compound; space group; system; functional; remark; result
RbKMoCl4Br2; C2; +2.4% uniaxial strain along [001], other dimensions held; DFT-PBEsol; -; "density of states within about 0.2 eV of the Fermi level 0.604 states/eV per atom; spin polarisation near the Fermi level 100 %; largest spin moment on one atom 1.426 μB; energy relative to the unstrained cell 1.221 meV/atom; uniaxial stress, positive in tension 0.504 GPa"
rhombohedral MoAgCl₆; R3̄; -; DFT-HSE06; doubtful: the run may have ended in a false, metastable or unconverged electronic or spin state; computed band gap 0.00 eV